Q: What does PBE give for the (110) face of half-Heusler LuPtBi (4.7 Å film)?
A: The surface energy is 0.9 J/m2.

Q: What does PBEsol give for AgIr (space group P4/mmm) (remark: doubtful)?
A: The net magnetic moment is 0.3 μB/atom.

Q: What does PBEsol give for WS<sub>2</sub> (space group No. 194)?
A: The mean electron effective mass is 0.49 m_e.

Q: What does PBE give for neutral interstitial Hf in HfO<sub>2</sub> (space group No. 164) (27-atom cell, O-rich) (remark: doubtful: it includes the strain energy of another functional's geometry)?
A: The formation energy is 10.0 eV.

Q: What does HSE06 give for a (11-20) film of VSe (about 7 Å thick) (remark: not the ground state)?
A: The net magnetic moment is 1.2 μB/atom.

Task: estimate the PBEsol result for a substitutional Sb impurity at the Ti site in BaSrTiSnO<sub>6</sub> (space group No. 82) (1 in 4) (remark: doubtful).
Answer: substitution energy 6.4 eV

Task: estimate the PBEsol result for LaYSc<sub>2</sub>O<sub>6</sub> (space group No. 8).
Answer: lattice constant a 13.39 Å, lattice constant b 3.464 Å, lattice constant c 6.356 Å, density 5.271 g/cm³, mean distance to the nearest neighbour 2.094 Å and β of the conventional cell 117.9 °

Q: What does PBE give for the (010) surface of Be3ZnSTeSe2 (space group Cm) (15.2 Å film)?
A: The calculated band gap is 1.7 eV.

Q: What does AM05 give for CoPt<sub>3</sub>Si<sub>4</sub> (space group No. 6)?
A: The density of states within about 0.4 eV of the Fermi level is 0.255 states/eV per atom.

Task: estimate the r²SCAN+D3(BJ) result for a sheet of GeCrTe3 (space group R-3) (2 layers).
Answer: mean electron effective mass 0.32 m_e

Q: What does optB86b-vdW give for a neutral Ga-on-Al antisite in Li<sub>3</sub>Al<sub>2</sub>GaO<sub>6</sub> (space group No. 12) (48-atom cell, from the pure elements) (remark: doubtful: it includes the strain energy of another functional's geometry)?
A: The formation energy is 3.3 eV.

Task: estimate the r²SCAN result for CsRbSnCl<sub>6</sub> (space group No. 216) (remark: doubtful: it includes the strain energy of another functional's geometry).
Answer: formation energy -1.8 eV/atom

Q: What does PBEsol+D3 give for Mg2GaAl3O8 (space group Cm)?
A: The calculated widest gap near the Fermi level is 3.369 eV and the calculated gap between filled and empty levels is 3.369 eV.

Task: estimate the PBEsol result for Mg<sub>5</sub>In (space group No. 189).
Answer: density of states within about 0.4 eV of the Fermi level 0.373 states/eV per atom

Q: What does PBE+D3(BJ) give for a 2D sheet of Sn<sub>4</sub>S<sub>5</sub>Se<sub>3</sub> (space group No. 8) (1 layer) (remark: doubtful)?
A: The electron affinity is 5.2 eV.

Task: estimate the PBE result for the (110) face of FeCoB (space group No. 69) (5.4 Å film).
Answer: net magnetic moment 1.1 μB/atom